Relaxed structures from a DFT study of C on S's site next to a vacancy of S in MoS2 (P63/mmc); 2H polytype, at the measured lattice

They can include metastable forms, forms that only their symmetry keeps from distorting, and reference structures, such as a clean host or a free molecule. Many lattices were held, and may come from another functional. Learned potentials proposed many of the starting structures, and made any amorphous part.

A supercell with the defect (1 C, 24 Mo and 46 S atoms, charge -1, net moment 1 μB), relaxed in r2SCAN:
71
Lattice="0 10.9777 0 9.507 -5.4889 0 -3.169 0 -12.324" pbc="T T T"
S 3.167 -1.824 -10.825
S -1.629 0.941 -10.793
S 1.582 0.911 -10.788
S 4.764 0.896 -10.813
S -0.002 3.664 -10.825
S 3.183 3.659 -10.801
S 6.336 3.655 -10.775
S -1.598 6.386 -10.813
S 1.584 6.401 -10.788
S 4.794 6.429 -10.793
S -0.018 9.148 -10.8
C 6.336 -1.806 -9.91
Mo 4.701 -0.928 -9.269
Mo -0.015 1.836 -9.253
Mo -1.537 4.561 -9.27
Mo 3.179 7.325 -9.254
Mo 6.335 -3.637 -9.218
Mo 1.568 -0.931 -9.242
Mo 3.176 1.831 -9.245
Mo 6.335 1.806 -9.24
Mo 1.596 4.559 -9.243
Mo 4.747 4.579 -9.229
Mo -0.011 7.32 -9.244
Mo -1.584 10.068 -9.229
S 3.178 -1.845 -7.682
S -1.594 0.95 -7.678
S 1.577 0.912 -7.706
S 4.755 0.867 -7.694
S -0.011 3.644 -7.683
S 6.336 3.648 -7.694
S 3.173 3.651 -7.681
S -1.59 6.355 -7.694
S 1.589 6.401 -7.705
S 4.759 6.438 -7.677
S -0.008 9.141 -7.681
S 6.34 -3.649 -4.632
S 1.586 -0.91 -4.637
S 4.759 -0.913 -4.635
S 7.918 -0.912 -4.637
S 0 1.834 -4.638
S 3.17 1.834 -4.637
S 6.339 1.833 -4.637
S 1.587 4.58 -4.638
S 4.755 4.58 -4.636
S 7.923 4.58 -4.636
S 0.002 7.322 -4.636
S 3.172 7.324 -4.635
Mo 7.925 -4.568 -3.08
Mo 3.171 -1.824 -3.081
Mo 6.341 -1.824 -3.073
Mo 1.585 0.92 -3.082
Mo 4.755 0.919 -3.082
Mo 7.924 0.918 -3.082
Mo 0.002 3.664 -3.088
Mo 3.17 3.664 -3.081
Mo 6.34 3.664 -3.083
Mo 1.587 6.408 -3.081
Mo 4.756 6.41 -3.08
Mo 0.002 9.152 -3.083
S 6.341 -3.656 -1.522
S 1.584 -0.91 -1.528
S 4.753 -0.909 -1.525
S 7.931 -0.911 -1.524
S 0.002 1.84 -1.527
S 3.169 1.834 -1.527
S 6.339 1.834 -1.528
S 1.582 4.577 -1.527
S 4.755 4.578 -1.528
S 7.924 4.578 -1.528
S 0.001 7.323 -1.528
S 3.17 7.323 -1.526

A supercell with the defect (1 C, 24 Mo and 46 S atoms, charge -1, net moment 1 μB), relaxed in HSE06:
71
Lattice="0 10.9777 0 9.507 -5.4889 0 -3.169 0 -12.324" pbc="T T T"
S 3.161 -1.825 -10.809
S -1.633 0.939 -10.775
S 1.58 0.911 -10.772
S 4.764 0.902 -10.797
S 0.002 3.664 -10.809
S 3.183 3.659 -10.785
S 6.335 3.655 -10.76
S -1.6 6.391 -10.797
S 1.583 6.401 -10.772
S 4.796 6.427 -10.775
S -0.02 9.148 -10.784
C 6.335 -1.802 -9.9
Mo 4.699 -0.927 -9.269
Mo -0.016 1.834 -9.253
Mo -1.537 4.562 -9.27
Mo 3.179 7.324 -9.254
Mo 6.334 -3.634 -9.216
Mo 1.565 -0.93 -9.243
Mo 3.173 1.831 -9.246
Mo 6.334 1.81 -9.239
Mo 1.596 4.559 -9.244
Mo 4.748 4.578 -9.23
Mo -0.011 7.32 -9.245
Mo -1.587 10.067 -9.23
S 3.17 -1.845 -7.699
S -1.593 0.946 -7.694
S 1.575 0.912 -7.723
S 4.75 0.873 -7.709
S -0.006 3.644 -7.7
S 6.335 3.649 -7.708
S 3.171 3.651 -7.699
S -1.587 6.361 -7.709
S 1.589 6.401 -7.723
S 4.756 6.434 -7.694
S -0.009 9.141 -7.698
S 6.341 -3.651 -4.617
S 1.587 -0.911 -4.62
S 4.76 -0.913 -4.62
S 7.92 -0.912 -4.621
S 0.001 1.833 -4.622
S 3.171 1.834 -4.62
S 6.341 1.832 -4.621
S 1.589 4.579 -4.622
S 4.756 4.579 -4.619
S 7.925 4.579 -4.62
S 0.003 7.321 -4.62
S 3.173 7.323 -4.619
Mo 7.926 -4.569 -3.081
Mo 3.172 -1.825 -3.082
Mo 6.342 -1.825 -3.076
Mo 1.586 0.919 -3.083
Mo 4.756 0.918 -3.083
Mo 7.926 0.917 -3.082
Mo 0.003 3.663 -3.087
Mo 3.171 3.663 -3.081
Mo 6.341 3.663 -3.083
Mo 1.588 6.407 -3.082
Mo 4.757 6.409 -3.081
Mo 0.003 9.151 -3.083
S 6.342 -3.656 -1.54
S 1.586 -0.911 -1.545
S 4.754 -0.91 -1.543
S 7.931 -0.912 -1.542
S 0.003 1.838 -1.544
S 3.17 1.833 -1.544
S 6.34 1.833 -1.545
S 1.584 4.576 -1.544
S 4.757 4.577 -1.544
S 7.925 4.577 -1.545
S 0.003 7.322 -1.544
S 3.171 7.323 -1.543

A supercell with the defect (1 C, 24 Mo and 46 S atoms, charge -1, net moment 1 μB), relaxed in PBEsol:
71
Lattice="0 10.9777 0 9.507 -5.4889 0 -3.169 0 -12.324" pbc="T T T"
S 3.162 -1.826 -10.821
S -1.633 0.933 -10.786
S 1.581 0.906 -10.788
S 4.759 0.89 -10.807
S 6.334 3.648 -10.771
S -0.002 3.663 -10.82
S 3.181 3.655 -10.8
S -1.597 6.377 -10.805
S 1.58 6.396 -10.787
S 4.794 6.421 -10.786
S -0.02 9.143 -10.798
C 6.333 -1.813 -9.914
Mo 4.697 -0.933 -9.266
Mo -0.014 1.832 -9.257
Mo -1.538 4.553 -9.265
Mo 3.175 7.321 -9.257
Mo 6.334 -3.644 -9.209
Mo 1.565 -0.936 -9.243
Mo 3.172 1.828 -9.247
Mo 6.333 1.799 -9.239
Mo 1.594 4.554 -9.244
Mo 4.744 4.573 -9.229
Mo -0.013 7.316 -9.245
Mo -1.585 10.062 -9.229
S 3.169 -1.85 -7.687
S -1.589 0.94 -7.681
S 1.574 0.908 -7.712
S 4.747 0.867 -7.699
S -0.006 3.638 -7.687
S 3.17 3.646 -7.685
S 6.334 3.641 -7.698
S -1.587 6.354 -7.699
S 1.589 6.397 -7.711
S 4.751 6.428 -7.681
S -0.009 9.136 -7.684
S 6.341 -3.646 -4.628
S 1.588 -0.906 -4.635
S 4.759 -0.907 -4.63
S 7.921 -0.906 -4.633
S 0.001 1.839 -4.637
S 3.173 1.839 -4.635
S 6.341 1.838 -4.634
S 1.59 4.585 -4.637
S 4.757 4.586 -4.633
S 7.925 4.585 -4.634
S 0.003 7.327 -4.634
S 3.175 7.331 -4.632
Mo 7.927 -4.563 -3.081
Mo 3.173 -1.819 -3.08
Mo 6.343 -1.819 -3.074
Mo 1.587 0.925 -3.085
Mo 4.756 0.925 -3.081
Mo 7.926 0.924 -3.082
Mo 0.005 3.669 -3.088
Mo 3.173 3.669 -3.083
Mo 6.342 3.669 -3.083
Mo 1.59 6.413 -3.083
Mo 4.758 6.415 -3.079
Mo 0.004 9.157 -3.084
S 6.344 -3.651 -1.525
S 1.586 -0.904 -1.532
S 4.755 -0.904 -1.527
S 7.932 -0.905 -1.529
S 0.005 1.843 -1.533
S 3.169 1.84 -1.531
S 6.342 1.84 -1.531
S 1.586 4.583 -1.533
S 4.757 4.582 -1.531
S 7.926 4.583 -1.532
S 0.004 7.327 -1.531
S 3.171 7.328 -1.529

A supercell with the defect (1 C, 24 Mo and 46 S atoms, charge -1, net moment 1 μB), relaxed in RPBE:
71
Lattice="0 10.9777 0 9.507 -5.4889 0 -3.169 0 -12.324" pbc="T T T"
S 3.166 -1.827 -10.837
S -1.63 0.937 -10.804
S 1.583 0.906 -10.8
S 4.762 0.89 -10.825
S -0.004 3.662 -10.837
S 3.182 3.656 -10.811
S 6.335 3.651 -10.785
S -1.598 6.378 -10.823
S 1.581 6.396 -10.799
S 4.794 6.426 -10.804
S -0.018 9.145 -10.81
C 6.335 -1.811 -9.944
Mo 4.702 -0.935 -9.27
Mo -0.014 1.833 -9.254
Mo -1.541 4.552 -9.269
Mo 3.177 7.322 -9.254
Mo 6.335 -3.637 -9.216
Mo 1.569 -0.936 -9.24
Mo 3.176 1.826 -9.244
Mo 6.334 1.799 -9.239
Mo 1.593 4.554 -9.241
Mo 4.746 4.576 -9.227
Mo -0.014 7.315 -9.242
Mo -1.585 10.066 -9.227
S 3.18 -1.849 -7.668
S -1.594 0.949 -7.663
S 1.576 0.909 -7.692
S 4.755 0.86 -7.68
S -0.015 3.639 -7.668
S 3.171 3.647 -7.667
S 6.335 3.643 -7.68
S -1.592 6.347 -7.681
S 1.588 6.397 -7.692
S 4.758 6.437 -7.663
S -0.008 9.137 -7.666
S 4.76 -0.909 -4.651
S 7.92 -0.908 -4.652
S 0.001 1.838 -4.651
S 6.341 1.837 -4.651
S 1.588 4.583 -4.65
S 6.341 -3.645 -4.648
S 1.587 -0.906 -4.65
S 3.171 1.838 -4.649
S 4.755 4.584 -4.648
S 7.925 4.584 -4.649
S 0.002 7.325 -4.649
S 3.172 7.328 -4.648
Mo 7.926 -4.563 -3.081
Mo 3.173 -1.82 -3.083
Mo 6.342 -1.82 -3.075
Mo 1.586 0.925 -3.082
Mo 4.756 0.923 -3.083
Mo 7.925 0.921 -3.082
Mo 0.002 3.669 -3.086
Mo 3.171 3.668 -3.081
Mo 6.341 3.668 -3.083
Mo 1.588 6.412 -3.081
Mo 4.757 6.415 -3.081
Mo 0.003 9.157 -3.083
S 6.342 -3.651 -1.511
S 1.586 -0.906 -1.515
S 4.754 -0.905 -1.514
S 7.931 -0.908 -1.51
S 0.003 1.844 -1.512
S 3.17 1.838 -1.514
S 6.34 1.838 -1.516
S 1.583 4.58 -1.512
S 4.756 4.583 -1.515
S 7.925 4.582 -1.516
S 0.002 7.326 -1.515
S 3.171 7.328 -1.514
